Calculated properties

r2SCAN predicts that a Ga atom (bonded to 5 O; 3.47 Å from the defect) at an O vacancy (charge 0; the missing O was bonded to 2 In and 2 Zn; nearest metals Zn at 1.5 Å, Zn at 1.9 Å, In at 1.9 Å, In at 2.4 Å and Ga at 3.5 Å) in amorphous InGaZnO4 (cooled at 270 K/ps) (remark: not checked against measurements; a learned potential made the glass; with the core hole its sign may differ) has an initial-state Ga 1s core-level binding energy shift relative to the Ga average in the defect-free film of -0.14 eV and a Ga 1s BE shift (initial state only, same atom, defective minus pristine) of 0.13 eV.